First-principles data

Formula & Symmetry & Method & Volume [Å³/atom] \\
\hline
NbOF & P4/mmm & DFT (r2SCAN) & 15.2 \\
Sc₂WN₄ & Fddd & DFT (r2SCAN) & 12.9 \\
SrGa₂Sn₃ & Pnma & DFT (r2SCAN) & 28.1 \\
MgZn₂Se₃ & Cc & DFT (r2SCAN) & 23.9 \\